Calculated properties

According to r²SCAN+rVV10, chalcopyrite InGaP2 (space group I-42d) has a formation energy per atom of -0.4 eV per atom.

According to DFT (r2SCAN), Br36 Hf1 Mg6 Pd5 (space group P321) has a formation energy per atom of -1.0 eV per atom.

At the DFT (r2SCAN) level, Os1 P1 Po1 (space group P2$_1$/c) shows a crystallographic density D$_x$ of 11.85 g/cc, a decomposition energy ΔE$_d$ (compound minus competing phases) of 84 meV/atom and an atomization energy per atom of 4.76 eV per atom.

According to r²SCAN+rVV10, As8 K2 Mg7 Sn2 (space group P$\bar{4}$m2) has a magnetization M of 0.0 μ_B/atom.

According to DFT (r2SCAN), SrCaBN2Cl (space group R3m) has a crystallographic density D$_x$ of 2.93 g/cc, a decomposition energy ΔE$_d$ (compound minus competing phases) of 16 meV/atom and an atomization energy per atom of 5.21 eV per atom.

According to hybrid DFT (HSE06), CsSi2BO6 (space group I41/acd) has a calculated minimum direct band gap of 7.17 eV.

According to DFT (r2SCAN), the (111) surface of LiPt2Zn (space group Fm-3m) has a work function Φ of 3.7 eV.

At the DFT (PBEsol) level, N3 Nb1 Zr2 (space group P$\bar{3}$m1) shows a magnetization M of 0.0 μ_B/atom.

At the r²SCAN+rVV10 level, BaPbSnTeSe2 (space group P3m1) shows an E$_b$ (hydrogenic acceptor) of 0.6 meV, a hydrogenic acceptor radius of 127.4 Å, an E$_b$ (hydrogenic donor) of 0.4 meV, an effective Bohr radius of a hydrogenic donor of 173.0 Å and a total (electronic + ionic) dielectric constant ε$_0$ for screening of a point charge of 105.6.

At the DFT (r2SCAN) level, B2 O9 W2 (space group R$\bar{3}$c) shows a crystallographic density D$_x$ of 5.67 g/cc, a decomposition energy ΔE$_d$ (compound minus competing phases) of 79 meV/atom and an atomization energy per atom of 6.47 eV per atom.

According to r²SCAN+rVV10, B1 N1 O1 Pt1 Sr2 (space group P4/nmm) has a volume of 16 Å³ per atom.

At the r²SCAN+rVV10 level, Be3 Hg1 Te4 (space group Pmn2$_1$) shows a modulus of elasticity in shear of 32 GPa and an elastic modulus (E) of 80 GPa.

According to hybrid DFT (HSE06), HfNbO3N (space group P21) has a calculated minimum direct band gap of 3.87 eV.

At the DFT (r2SCAN) level, the (010) surface plane of Ir1 N1 Ni4 (space group Cmmm) shows a surface formation energy of 0.8 J m⁻².

At the r²SCAN+rVV10 level, CsNaAgSb (space group P-3m1) shows a crystallographic density D$_x$ of 4.98 g/cc, a decomposition energy ΔE$_d$ (compound minus competing phases) of 82 meV/atom, an atomization energy per atom of 2.35 eV per atom and a N(E$_F$) of 0.00 per eV per atom.

According to r²SCAN+rVV10, Rh2Se3 (space group Pbcn) has a bulk modulus B$_0$ of 140 GPa.

At the r²SCAN+rVV10 level, Cu2 Te4 W1 (space group P$\bar{4}$2m) shows a calculated minimum direct band gap of 0.84 eV.

According to DFT (r2SCAN), Ni6IrZn3Ga2 (space group P1) has a magnetization M of 0.0 μ_B/atom.

According to DFT (r2SCAN), Au1 Ga1 O2 (space group P6$_3$/mmc) has a modulus of elasticity in shear of 60 GPa and an elastic modulus (E) of 162 GPa.

According to DFT (r2SCAN), Eu1 O4 Sb1 (space group P2$_1$/c) (remark: the magnetic order is undecided) has a magnetization of 0.90 T and an energy of the lowest non-ferromagnetic order relative to the ferromagnetic state of 0.0 meV per magnetic atom.

According to DFT (r2SCAN), Ag1 Gd2 Rh1 (space group P4/mmm) (remark: the magnetic order is undecided) has a magnetization M of 0.0 μ_B/atom.

According to DFT (r2SCAN), Al6 Bi2 C10 Na1 Zr7 (space group P$\bar{3}$m1) has an area-averaged γ of the equilibrium crystal shape (ECS) of 0.70 J m⁻², a proportion of the equilibrium particle surface occupied by the dominant facet type of 74 %, an equilibrium crystal shape (ECS) flatness of 5.23, a particle elongation (Gibbs–Wulff construction) of 1 and a formation energy ΔE$_f$ for a 5 nm crystallite of -0.514 eV per atom.

According to r²SCAN+rVV10, cinnabar (HgS) has a crystallographic density D$_x$ of 8.11 g/cc, a decomposition energy ΔE$_d$ (compound minus competing phases) of -158 meV/atom and an atomization energy per atom of 2.15 eV per atom. Measurements on it find a density of 8.1 g/cm³ (cinnabar). Measurements on HgS (phase not stated) find a cohesive energy of 398.3 kJ/mol (298 K).

According to DFT (r2SCAN), the (11$\bar{2}$0) surface plane of Al2 O6 Pr1 Sm1 (space group R32) has a surface formation energy of 1.6 J m⁻².